DFT results

| Crystal | Symmetry | Functional | Remark | ΔE_mix vs. R-3m PtCuO2 and R-3m PdCuO2 [meV/atom] |
|---|---|---|---|---|
| Cu2 O4 Pd1 Pt1 | P2/m, no. 10 | optPBE-vdW | doubtful: it includes the strain energy of another functional's geometry | -2.773 |